{"compound": "Ni₆PdMn", "space_group": "P4/mmm, #123", "system": "nickel-site zinc (next to 4 Mn and 8 Ni), 16.7% Zn-doped", "method": "DFT-PBEsol", "density of states within about 0.4 eV of the Fermi level [states/eV per atom]": 1.230, "spin polarisation near the Fermi level [%]": -20.84, "net spin moment of the cell [μB]": 5.451, "largest spin moment on one atom [μB]": 3.058}
{"compound": "Sb₄As₃Br₃", "space_group": "P1̄, #2", "method": "DFT (LDA)", "density of states within about 0.4 eV of the Fermi level [states/eV per atom]": 0.218}